Calculated properties

compound	method	result
Σ11(332) grain boundary in Mo with a vacancy at its most open atomic site	r²SCAN	GB segregation energy E_seg per defect -3.01 eV; grain-boundary energy γ_GB 1.95 J/m2; excess free volume 0.239 Å; RA 0.868 fΩ m²
a Σ3(112) grain boundary in W with F in hole 1 and Si in hole 3 and S for its tight atom, in a 3-fold cell	r²SCAN	GB segregation energy E_seg per defect -0.26 eV; grain-boundary energy γ_GB 0.5 J/m2; excess free volume 1.03 Å; RA 1.898 fΩ m²
a Σ5 twist (100) grain boundary in Cu with C in hole 1 and S for its tight atom	r2SCAN (VASP, on a learned potential's structure, cutoff ev: 450, mesh ang: 32)	GB segregation energy E_seg per defect -0.66 eV
carbon-decorated Σ5(210) grain boundary of copper (solute in interstice 1, 2-fold supercell)	r2SCAN (our DFT code, on a learned potential's structure, grain ang: 15, mesh ang: 48, relaxed ang: 10)	GB segregation energy E_seg per defect -0.9 eV; grain-boundary energy γ_GB 0.53 J/m2
Cu Σ3(112) with S_i at GB site 1 and S_Cu at the tight GB site	r2SCAN (VASP, on a learned potential's structure, cutoff ev: 450, mesh ang: 32)	GB segregation energy E_seg per defect -0.37 eV
oxygen-decorated Σ5(210) grain boundary of copper (solute in interstice 2, 2-fold supercell)	r2SCAN (our DFT code, on a learned potential's structure, mesh ang: 48)	GB segregation energy E_seg per defect -1.12 eV; grain-boundary energy γ_GB 0.37 J/m2
Σ5(210) symmetric tilt grain boundary in Ir with Cl on the large-volume substitutional site	r2SCAN (our DFT code, on a learned potential's structure, mesh ang: 24, spin orbit: True)	GB segregation energy E_seg per defect -2.20 eV
Ru (10-13) GB with V_Ru (loose site)	r²SCAN	GB segregation energy E_seg per defect -0.201 eV; grain-boundary energy γ_GB 2.667 J/m2; excess free volume 0.691 Å; RA 0.682 fΩ m²
Σ13(134) boundary of Rh with S occupying interstitial position 3	PET-MAD (a learned potential)	GB segregation energy E_seg per defect -2.35 eV; excess free volume 0.590 Å
(21-30) GB in Ru with O inserted in interstice 1	PET-MAD (a learned potential, grain ang: 18, relaxed ang: 12)	GB segregation energy E_seg per defect -1.69 eV; excess free volume 0.369 Å
a Σ19(331) grain boundary in Rh with S in hole 1 and O for its roomy atom	r2SCAN (VASP, on a learned potential's structure, cutoff ev: 450, mesh ang: 32, semicore: True)	GB segregation energy E_seg per defect -1.55 eV
(10-13) grain boundary in ruthenium doped substitutionally with carbon at the site of large local atomic volume	HSE06 (VASP, on a learned potential's structure, mesh ang: 24)	GB segregation energy E_seg per defect 1.28 eV; grain-boundary energy γ_GB 1.88 J/m2
S-doped Mo Σ3(112) GB (substitution at the open site, 2-fold cell)	PET-MAD (a learned potential)	GB segregation energy E_seg per defect -0.86 eV; excess free volume 0.541 Å
a Σ11(113) grain boundary in Ir with Si for its tight atom	LDA (VASP, on a learned potential's structure, mesh ang: 32)	GB segregation energy E_seg per defect -0.31 eV; grain-boundary energy γ_GB 0.23 J/m2
Ru (10-11) grain boundary with C at interstitial site 3 and substitutional S at the tight site	r2SCAN (our DFT code, on a learned potential's structure, mesh ang: 32)	GB segregation energy E_seg per defect -0.7 eV
a (10-12) grain boundary in Ru with S for its tight atom	r²SCAN	GB segregation energy E_seg per defect -1.79 eV; grain-boundary energy γ_GB -0.66 J/m2; excess free volume 0.620 Å; RA 0.504 fΩ m²
a Σ19(331) grain boundary in Rh, second form, with O for its tight atom	r2SCAN (VASP, on a learned potential's structure, cutoff ev: 450, mesh ang: 32, semicore: True)	GB segregation energy E_seg per defect -1.30 eV; grain-boundary energy γ_GB 0.0700 J/m2
Σ3(112) grain boundary of tungsten with solute O in interstice 1	r2SCAN (our DFT code, on a learned potential's structure, grain ang: 18, mesh ang: 48, relaxed ang: 10)	GB segregation energy E_seg per defect -1.50 eV
Mo Σ3(112) GB + O_i (site 2, 3× cell)	r2SCAN (VASP, on a learned potential's structure, cutoff ev: 450, mesh ang: 32, semicore: True)	GB segregation energy E_seg per defect -1.60 eV; grain-boundary energy γ_GB 0 J/m2
a Σ13(134) grain boundary in Mo with O in hole 3 and C for its roomy atom and its tight atom taken out	PET-MAD (a learned potential, grain ang: 13, relaxed ang: 8)	GB segregation energy E_seg per defect -1.40 eV; grain-boundary energy γ_GB 0.76 J/m2; excess free volume 1.14 Å
N-doped Ir Σ11(113) grain boundary (interstitial site 1, 2-fold cell)	PET-MAD (a learned potential)	GB segregation energy E_seg per defect 0.44 eV; grain-boundary energy γ_GB 0.73 J/m2; excess free volume 0.324 Å
Σ17(410) Mo GB with S_i (site 1) + O_i (site 2)	LDA (VASP, on a learned potential's structure)	GB segregation energy E_seg per defect -1.76 eV
Cu Σ5(310) GB with interstitial C (site 1), substitutional O (loose site) and a vacancy (tight site)	r2SCAN (VASP, on a learned potential's structure, cutoff ev: 450, mesh ang: 32)	GB segregation energy E_seg per defect -0.89 eV
P-doped Ir Σ3(111) GB (substitution at the open site, 3-fold cell)	PET-MAD (a learned potential)	GB segregation energy E_seg per defect 0.0900 eV; grain-boundary energy γ_GB 0.15 J/m2; excess free volume 0.680 Å
a Σ5(210) grain boundary in Rh with C in hole 1	LDA (VASP, on a learned potential's structure, mesh ang: 32)	GB segregation energy E_seg per defect -0.42 eV; grain-boundary energy γ_GB 1.28 J/m2
Σ5(310) grain boundary in cobalt with carbon segregated to interstitial site 1	r2SCAN (VASP, cutoff ev: 450, mesh ang: 45)	GB segregation energy E_seg per defect -0.89 eV; grain-boundary energy γ_GB 0.68 J/m2
Σ27(115) CSL boundary in cobalt with an interstitial O atom in void 1	r2SCAN (our DFT code, grain ang: 17, mesh ang: 45, relaxed ang: 9)	GB segregation energy E_seg per defect -1.02 eV; grain-boundary energy γ_GB 0.2 J/m2
Co Σ3(111) GB + N_i (site 1, 2× cell)	r2SCAN (our DFT code, mesh ang: 32)	GB segregation energy E_seg per defect -0.22 eV; grain-boundary energy γ_GB -0.18 J/m2